First-principles data

With RPBE, we obtain for NaLiSb2F12 (space group R-3m) (+1.6% biaxial strain in the (10-10) plane) an E_strain of 0.900 meV atom⁻¹ and a ⟨σ∥⟩ (tension positive) of 0.474 GPa.